r2SCAN+rVV10 shifted to the HSE06 gap predicts that CsNpSnSe3 [P2_1/m] has a calculated absorption threshold measured from the band-gap energy of 0.66 eV, a direct absorption onset at α = 10 μm⁻¹ of 2.32 eV, an optical absorption coefficient for vertical transitions at a wavelength of 589 nm of 4.8 per μm and an ideal solar cell efficiency η (thickness L = 0.5 μm, direct absorption) of 18.4 %.
r2SCAN+rVV10 shifted to the HSE06 gap gives K2AcBiTe4 [P2/m] a calculated absorption threshold measured from the band-gap energy of 0.28 eV, a direct absorption onset at α = 10 μm⁻¹ of 2.58 eV, an optical absorption coefficient for vertical transitions at a wavelength of 589 nm of 0.00 per μm and an ideal solar cell efficiency η (thickness L = 0.5 μm, direct absorption) of 14.0 %.
r2SCAN shifted to the HSE06 gap gives Li4GeIrO6 [C2] a calculated absorption threshold measured from the band-gap energy of 0.01 eV, a direct absorption onset at α = 10 μm⁻¹ of 1.72 eV and an ideal solar cell efficiency η (thickness L = 0.5 μm, direct absorption) of 26.1 %.
r2SCAN shifted to the HSE06 gap gives La2BiInO7 [Imma] a calculated absorption threshold measured from the band-gap energy of 0.55 eV, a direct absorption onset at α = 10 μm⁻¹ of 3.33 eV, an optical absorption coefficient for vertical transitions at a wavelength of 589 nm of 0.00 per μm and an ideal solar cell efficiency η (thickness L = 0.5 μm, direct absorption) of 7.0 %.
r2SCAN+rVV10 shifted to the HSE06 gap predicts that Ba4SnAs4 [P4_2/nmc] has a calculated absorption threshold measured from the band-gap energy of 0.42 eV, a direct absorption onset at α = 10 μm⁻¹ of 1.80 eV, an optical absorption coefficient for vertical transitions at a wavelength of 589 nm of 14 per μm and an ideal solar cell efficiency η (thickness L = 0.5 μm, direct absorption) of 19.8 %.
r2SCAN shifted to the HSE06 gap predicts that K2RaIrO4 [I-4m2] has a calculated absorption threshold measured from the band-gap energy of 0.07 eV, a direct absorption onset at α = 10 μm⁻¹ of 2.91 eV, an optical absorption coefficient for vertical transitions at a wavelength of 589 nm of 0.00 per μm and an ideal solar cell efficiency η (thickness L = 0.5 μm, direct absorption) of 11.3 %.
r2SCAN+rVV10 shifted to the HSE06 gap predicts that TlGeS2 [Pnma] has a calculated absorption threshold measured from the band-gap energy of 0.27 eV, a direct absorption onset at α = 10 μm⁻¹ of 2.91 eV, an optical absorption coefficient for vertical transitions at a wavelength of 589 nm of 0.00 per μm and an ideal solar cell efficiency η (thickness L = 0.5 μm, direct absorption) of 13.4 %.
r2SCAN+rVV10 shifted to the HSE06 gap predicts that BaAu2SiSeS3 [P1] has a calculated absorption threshold measured from the band-gap energy of 1.11 eV, a direct absorption onset at α = 10 μm⁻¹ of 3.25 eV, an optical absorption coefficient for vertical transitions at a wavelength of 589 nm of 0.36 per μm and an ideal solar cell efficiency η (thickness L = 0.5 μm, direct absorption) of 9.1 %.
r2SCAN shifted to the HSE06 gap gives GdBi2O4F [P4/mmm] a calculated absorption threshold measured from the band-gap energy of 0.60 eV, a direct absorption onset at α = 10 μm⁻¹ of 4.39 eV, an optical absorption coefficient for vertical transitions at a wavelength of 589 nm of 0.00 per μm and an ideal solar cell efficiency η (thickness L = 0.5 μm, direct absorption) of 4.8 %.
r2SCAN shifted to the HSE06 gap gives Li2AgVSe4 [I-4] a calculated absorption threshold measured from the band-gap energy of 0.49 eV, a direct absorption onset at α = 10 μm⁻¹ of 2.02 eV, an optical absorption coefficient for vertical transitions at a wavelength of 589 nm of 21 per μm and an ideal solar cell efficiency η (thickness L = 0.5 μm, direct absorption) of 17.5 %.
r2SCAN shifted to the HSE06 gap + SOC predicts that TaN [I4_1md] has a calculated absorption threshold measured from the band-gap energy of 0.32 eV, a direct absorption onset at α = 10 μm⁻¹ of 1.73 eV, an optical absorption coefficient for vertical transitions at a wavelength of 589 nm of 24 per μm and an ideal solar cell efficiency η (thickness L = 0.5 μm, direct absorption) of 19.8 %.
r2SCAN shifted to the HSE06 gap predicts that Y4N2Te2S [C2/m] has a calculated absorption threshold measured from the band-gap energy of 0.09 eV, a direct absorption onset at α = 10 μm⁻¹ of 3.02 eV, an optical absorption coefficient for vertical transitions at a wavelength of 589 nm of 4.6 per μm and an ideal solar cell efficiency η (thickness L = 0.5 μm, direct absorption) of 28.6 %.
r2SCAN shifted to the HSE06 gap predicts that Ca3MgU2N6 [C2/m] has a calculated absorption threshold measured from the band-gap energy of 0.12 eV, a direct absorption onset at α = 10 μm⁻¹ of 3.91 eV, an optical absorption coefficient for vertical transitions at a wavelength of 589 nm of 0.00 per μm and an ideal solar cell efficiency η (thickness L = 0.5 μm, direct absorption) of 14.1 %.
r2SCAN+rVV10 shifted to the HSE06 gap predicts that Cs2KBi [P63/mmc] has a calculated absorption threshold measured from the band-gap energy of 0.39 eV, a direct absorption onset at α = 10 μm⁻¹ of 1.64 eV, an optical absorption coefficient for vertical transitions at a wavelength of 589 nm of 16 per μm and an ideal solar cell efficiency η (thickness L = 0.5 μm, direct absorption) of 11.4 %.
r2SCAN+U shifted to the HSE06 gap gives BiCuCr2O8 [I-4m2] a calculated absorption threshold measured from the band-gap energy of 0.01 eV, a direct absorption onset at α = 10 μm⁻¹ of 1.69 eV, an optical absorption coefficient for vertical transitions at a wavelength of 589 nm of 9.1 per μm and an ideal solar cell efficiency η (thickness L = 0.5 μm, direct absorption) of 32.6 %.
r2SCAN+U shifted to the HSE06 gap gives NaFeO3 [R-3] a calculated absorption threshold measured from the band-gap energy of 0.16 eV, a direct absorption onset at α = 10 μm⁻¹ of 2.73 eV, an optical absorption coefficient for vertical transitions at a wavelength of 589 nm of 0.00 per μm and an ideal solar cell efficiency η (thickness L = 0.5 μm, direct absorption) of 7.7 %.